Computed values

At the HSE06-D3(BJ) level, the band of the rock of NH2 bonded to Si (mixed with the bend of CH bonded to two C and Ru; 2 modes per cell) at the reacting site after the step N-H* + RuCp2 → N-Ru(C5H5)* + CpH on β-phase Si3N4 (0001) surface with areal densities of 6.0 NH2/nm² and 6.0 NH/nm² (simulation cell of 1.5 nm²) (remark: such values missed their lab check in r2SCAN+rVV10; the product may have lower forms) shows an intensity-weighted mean harmonic frequency of 923 cm⁻¹.
At the r2SCAN level, a defect pair of N on the O site and H in an interstitial position (N_O–H_i) in polar orthorhombic HfO2 in Pca2_1 (charge state +2, 3-fold coordinated O site, C1 symmetry) shows a H···A distance (A = nearest acceptor faced by the defect H, here O) of 2.2 Å, a bond length r(N–H) in the defect centre of 1.017 Å and a net integrated spin magnetization of 0 μ_B.